| compound | space group | theory | result |
|---|---|---|---|
| Ba3Al2Sb4 | C2/m | r2SCAN+rVV10 | average Bader charge of Ba 1.30 e; average Bader charge of Al 1.50 e; average Bader charge of Sb -1.73 e |
| C6H8KNO4 | C2/c | r2SCAN+rVV10 | average Bader charge of K 0.88 e; average Bader charge of C 0.38 e; average Bader charge of O -0.91 e; average Bader charge of N 0.10 e; average Bader charge of H 0.05 e |
| SrSn4Se6 | P1 | r2SCAN+rVV10 | average Bader charge of Sr 1.52 e; average Bader charge of Sn 0.96 e; average Bader charge of Se -0.89 e |
| La4AsP2S | Imma | r2SCAN+rVV10 | average Bader charge of La 1.68 e; average Bader charge of As -1.70 e; average Bader charge of P -1.78 e; average Bader charge of S -1.45 e |
| Ca3Ag2Si4 | C2/m | DFT-r2SCAN | average Bader charge of Ca 1.42 e; average Bader charge of Ag -0.82 e; average Bader charge of Si -0.66 e |
| Na3PaPu2Te6 | C2/m | r2SCAN+rVV10 | average Bader charge of Na 0.86 e; average Bader charge of Pa 1.90 e; average Bader charge of Pu 1.52 e; average Bader charge of Te -1.25 e |
| ZnInGaTe2S2 | C2 | r2SCAN+rVV10 | average Bader charge of Zn 0.78 e; average Bader charge of In 1.07 e; average Bader charge of Ga 1.00 e; average Bader charge of Te -0.50 e; average Bader charge of S -0.92 e |
| CaYAg6 | Pm-3 | DFT-r2SCAN | average Bader charge of Ca 1.36 e; average Bader charge of Y 1.68 e; average Bader charge of Ag -0.51 e |
| La14AlBi | P4/mmm | DFT-r2SCAN | average Bader charge of La 0.23 e; average Bader charge of Al -1.58 e; average Bader charge of Bi -1.68 e |
| ScMn6Sn2Ge4 | P6/mmm | DFT-r2SCAN | average Bader charge of Sc 1.54 e; average Bader charge of Mn 0.22 e; average Bader charge of Sn -0.27 e; average Bader charge of Ge -0.57 e |
| BaPtAl9 | P63/mmc | DFT-r2SCAN | average Bader charge of Ba 1.12 e; average Bader charge of Pt -4.75 e; average Bader charge of Al 0.40 e |
| Sc2Mg2IrIn6 | P4/mmm | DFT-r2SCAN | average Bader charge of Sc 1.34 e; average Bader charge of Mg 1.42 e; average Bader charge of Ir -1.36 e; average Bader charge of In -0.69 e |
| InAs2Se6 | C2/c | r2SCAN+rVV10 | average Bader charge of In 1.11 e; average Bader charge of As 0.55 e; average Bader charge of Se -0.37 e |
| AgCrSe2 | R-3m | DFT-r2SCAN | average Bader charge of Ag 0.46 e; average Bader charge of Cr 1.26 e; average Bader charge of Se -0.86 e |
| Ca3Pt8Ge | R3m | DFT-r2SCAN | average Bader charge of Ca 1.44 e; average Bader charge of Pt -0.59 e; average Bader charge of Ge 0.40 e |
| β-Ti2Be17 | - | DFT-r2SCAN | average Bader charge of Ti 1.31 e |
| Ca4LaO(BO3)3 | Cm | DFT-r2SCAN | average Bader charge of Ca 1.62 e; average Bader charge of La 2.17 e; average Bader charge of B 2.40 e; average Bader charge of O -1.58 e |
| La2SiO4Te | Pbcm | DFT-r2SCAN | average Bader charge of La 2.10 e; average Bader charge of Si 3.29 e; average Bader charge of O -1.58 e; average Bader charge of Te -1.16 e |
| K3NpZr2Te6 | P-1 | r2SCAN+rVV10 | average Bader charge of K 0.78 e; average Bader charge of Np 1.60 e; average Bader charge of Zr 1.66 e; average Bader charge of Te -1.21 e |
| C10H12CuN8O | P-1 | r2SCAN+rVV10 | average Bader charge of Cu 1.14 e; average Bader charge of C 0.20 e; average Bader charge of O -1.27 e; average Bader charge of N -0.51 e; average Bader charge of H 0.18 e |
| Na3VS4 | P-421c | DFT-r2SCAN | average Bader charge of Na 0.87 e; average Bader charge of V 1.62 e; average Bader charge of S -1.06 e |
| Ca3Y2Si3O12 | Ia-3d | DFT-r2SCAN | average Bader charge of Ca 1.63 e; average Bader charge of Y 2.26 e; average Bader charge of Si 3.30 e; average Bader charge of O -1.61 e |
| Sr2NiPoO6 | C2/m | r2SCAN+U | average Bader charge of Sr 1.64 e; average Bader charge of Ni 1.40 e; average Bader charge of Po 2.94 e; average Bader charge of O -1.27 e |
| Na2Zn2Si2O7 | Ama2 | DFT-r2SCAN | average Bader charge of Na 0.89 e; average Bader charge of Zn 1.33 e; average Bader charge of Si 3.31 e; average Bader charge of O -1.58 e |